{"compound": "a-InGaZnO4", "system": "O atom (bonded to 3 In and 1 Zn; 3.12 Å from the defect) at interstitial H (charge +1; as a hydroxyl; nearest metals Ga at 2.4 Å, Ga at 2.5 Å, In at 2.5 Å, In at 2.6 Å and Zn at 3.3 Å)", "method": "r2SCAN meta-GGA", "remark": "such values missed their lab check; a learned potential made the glass", "NQCC C_Q for ¹⁷O [MHz]": 2.77, "η (EFG)": 0.73}